Na2PtO2 [Immm] by DFT (r2SCAN) => density 6.71 g/cm³, energy above competing phases -30 meV/atom, cohesive energy 3.95 eV/atom
MgVO2 [P2/m] by hybrid DFT (HSE06) => calculated least direct gap 3.26 eV
Ni7Pd5 [C2/m] by DFT (r2SCAN) => largest atomic moment 1.03 μB, magnetisation 0.57 T, size of the spin polarisation at Fermi level 72 %, lead of parallel spins over the best other order 22 meV per magnetic atom
Lu2AgGa [Fm-3m], (211) surface by DFT (r2SCAN) => work function 3.49 eV
LaCu3 [R-3m] by r2SCAN+rVV10 => calculated band gap 0.00 eV
LiScHf5Zr14O39 [P1] by hybrid DFT (HSE06) => calculated least direct gap 2.23 eV
Sr4Ru4O11 [Pm] by DFT (r2SCAN) => density 6.36 g/cm³, energy above competing phases 103 meV/atom, cohesive energy 5.30 eV/atom, states at Fermi level 0.34 per eV per atom
BeGa2SnAs4 [Pmn21] by hybrid DFT (HSE06) => calculated least direct gap 1.33 eV
Zn2Ti3O8 [P1] by hybrid DFT (HSE06) => net magnetic moment 0.00 μB per atom
NbPd17Au7Zn11Al12 [P3m1] by DFT (r2SCAN) => formation energy -0.60 eV per atom
KLiO [P4/nmm] by hybrid DFT (HSE06) => calculated band gap 5.04 eV
AlAsS4 [P21/c], (100) slab by HSE06, as a correction to r2SCAN+rVV10 => ionisation energy by HSE06 at the most stable face 6.85 eV, electron affinity by HSE06 4.07 eV
Zr8Ga3Ge11AsTe [Amm2] by DFT (r2SCAN) => shear modulus 76 GPa, Young's modulus 186 GPa
Zn3Ga4Al3Ge3N13 [P63] by DFT (r2SCAN) => calculated band gap 2.43 eV
RbNa2Li9Si12O30 [C2/m] by r2SCAN+rVV10 => share of the equilibrium shape on its main form of face 64 %
InAlN2 [Pna21], (120) surface by DFT (r2SCAN) => surface energy 1.87 J/m²
Sr7CuPd8F48 [P-1] by a learned potential, on a structure that the potential relaxed and DFT didn't => volume by a learned potential, on a structure that it relaxed and DFT didn't 14.06 Å³ per atom, formation energy by a learned potential, on a structure that it relaxed and DFT didn't -2.288 eV per atom, energy above rivals by a learned potential, on a structure that it relaxed and DFT didn't 35 meV per atom
K2AgSbO4 [P4/mmm], elements: metals by DFT (r2SCAN) => energy of the cheapest swap of two unlike atoms 1.41 eV
GdCu18In9Ga8O36 [P3m1] by DFT (r2SCAN) => density 6.39 g/cm³, energy above competing phases 70 meV/atom, cohesive energy 4.49 eV/atom
KPdNb3O9 [Pnc2], (100) slab by DFT (r2SCAN) => ionization potential 4.99 eV
CuAu-ordered GaAlN2 [P-4m2], F on N's site by r2SCAN, against HSE06's band edges => defect's donor level, below the conduction-band bottom 1.48 eV, depth of F's deepest level 1.48 eV
Ni3Zn18Si19P40 [P1] by DFT (r2SCAN) => shear modulus 53 GPa, Young's modulus 134 GPa
LiScZr2N4 [R-3m] by DFT (r2SCAN) => volume 11.7 Å³ per atom
TlSnSbO6 [P312] by DFT (r2SCAN) => calculated band gap 0.79 eV